transition-state theory on ωB97M-V//r2SCAN+rVV10 gives Hf(NO3)4 adsorbed on a full inhibitor layer of (dimethylamino)trimethylsilane (bound by SiMe3(NMe2) + H* → SiC3H9* + C2H7N; 2.8 per nm²) on amorphous SiO2 with 4.1 OH/nm² (1.45 nm² cell) (remark: not checked against measurements; one patch of a glass that a learned potential made; the slab has a lower form; with estimated vibrations) an Arrhenius E_des for intact molecular desorption at 250 °C of 0.68 eV, a log10(k_des/s⁻¹) for molecular desorption at 150 °C of 9.6, a log10(k_des/s⁻¹) for molecular desorption at 250 °C of 11.1 and a log10(k_des/s⁻¹) for molecular desorption at 350 °C of 12.2.